Simulation summary

r2SCAN run on 4H-silicon carbide, Mg substituting for Si neighboring interstitial C, 4H phase, q = 0, Si and C lattice sites with 4 Si–C distances of 1.88–1.89 Å and 4 C–Si distances of 1.88–1.90 Å, respectively (remark: such values missed their lab check) finished: initial-state C 1s binding-energy shift from the perfect crystal (one atom 2.6 Å from the defect's centre, the higher in value of 2 sorts there) = -1.03 eV, initial-state C 1s binding-energy shift from the perfect crystal (one atom 2.9 Å from the defect's centre) = 0.07 eV, initial-state Si 2p binding-energy shift from the perfect crystal (one atom 3.1 Å from the defect's centre) = 0.24 eV, initial-state C 1s binding-energy shift from the perfect crystal (one atom 3.1 Å from the defect's centre) = 0.08 eV, initial-state Si 2p binding-energy shift from the perfect crystal (one atom 3.6 Å from the defect's centre) = -0.26 eV, initial-state C 1s binding-energy shift from the perfect crystal (one atom 3.7 Å from the defect's centre) = 0.14 eV